First-principles data

According to HSE06 on r²SCAN geometries, a Zn atom (bonded to 4 O at 1.97 to 2.14 Å) in amorphous InZnO_x (In/Zn = 1/3) (defect-free, melt-quenched sample 6) (remark: such values missed their lab check; a learned potential made the glass) has a ⁶⁷Zn quadrupole coupling constant (C_Q) of 18.7 MHz.
At the DFT-r2SCAN level, Mg on Hf's site next to Sc on Hf's site in monoclinic HfO2 (P21/c) (in its lowest form at each charge) (remark: its two charges lie on unlike sites or axes; not checked against measurements) shows an acceptor ionization energy (−/0) of 0.35 eV, a pressure coefficient of the (0/-1) charge transition level with respect to the valence band edge of -2 meV/GPa and a pressure coefficient of EC − ε(0/-1) of 7 meV/GPa.
At the LAK on r²SCAN geometries level, an In atom (with a share of the trapped electrons; neighbours O at 2.11, 2.15, 2.26 and 2.31 Å; nearest metal In at 2.86 Å; 4.88 Å from the defect) at interstitial H (charge -1; as a hydroxyl; nearest metals Zn at 2.2 Å, Zn at 2.2 Å, Zn at 2.6 Å, In at 2.7 Å and In at 2.9 Å) in amorphous InZnO_x (In/Zn = 1/2) (remark: such values missed their lab check, which had only other elements; a learned potential made the glass; it may ionize in a larger cell; metals trap two of the electrons, and in HSE06 such forms are almost never as stable as charge +1; the sign means little, as η is near 1) shows a ¹¹⁵In NQCC (C_Q) of -191 MHz and an EFG asymmetry parameter η of 0.94.
According to transition-state theory on HSE06-D3(BJ) on r²SCAN+rVV10 geometries, one fluorine atom on suspended defect-free monolayer 1H-WSe2 (remark: not checked against measurements; the atom probably desorbs more easily than it passes; rough, by a factor of ten or more; no tunnelling) has a decadic logarithm of the rate coefficient in s⁻¹ for surmounting the through-sheet barrier from the landing site at 25 °C of -41.7 and a decadic logarithm of the rate coefficient in s⁻¹ for surmounting the through-sheet barrier from the landing site at 400 °C of -12.0.
At the DFT-r2SCAN level, H interstitial in amorphous In-Sn-Zn-O (In:Sn:Zn = 1:1:1) (site-averaged value) (remark: a learned potential made the glass; not checked against measurements; the RPA puts such levels lower in energy; some of its traps are shallow in r2SCAN, and may ionise in a larger cell) shows a trap depth Ec − Et (−/+) of -1.08 eV and an energy separation EC − ET for the +1/-1 transition, each charge state having made any downhill hop of -1.12 eV.
According to DFT-HSE06, the yttrium–gallium complex (Y_{Al}–Ga_{Al}) in alpha-aluminum oxide (R-3c) (lowest-energy configuration for each charge state) (remark: the supercell may bias an open shell's anisotropy; not checked against measurements) has a change in formation energy per unit tensile biaxial strain in the (001) plane for charge state +1 with the Fermi level at the valence band maximum of -435 meV/%, a dE_f/dε for uniaxial stress ∥ [100] (ε > 0 in tension, q = +1, EF = E_VBM, min. over orientations) of -175 meV/% and a max ∂E_form/∂ε for [100] uniaxial stress, tension positive, maximum taken over orientations, charge state q = +1, εF = VBM of -130 meV/%.
At the harmonic transition-state theory on rev-vdW-DF2 level, HCHO* dissociation to HCO* + H* on PF3/Rh(111) with 3.0 PF3 species/nm² (periodic surface cell of 1.01 square nanometres) (remark: this method missed its lab check on clean surfaces' barriers) shows a log10 of the forward rate constant in s⁻¹ at 200 °C of 12.8, a log10 of the forward rate constant in s⁻¹ at 300 °C of 12.9, a log10 of the forward rate constant in s⁻¹ at 400 °C of 12.9 and a log₁₀(k_−1/s⁻¹), reverse step, per site with θ = 1 for each reacting adsorbate, T = 300 °C of 7.1.
At the rev-vdW-DF2 level, Ir(CH2CHCHCH2) on Ir(100) shows a shortest adsorbate-surface Ir-Ir bond length of 2.50 Å, a nearest-neighbour C_ads–Ir_surf distance of 2.12 Å, a max. Ir-C bond length (adsorbate) of 2.15 Å and a r_max(C–C), adsorbate-internal bonds of 1.49 Å.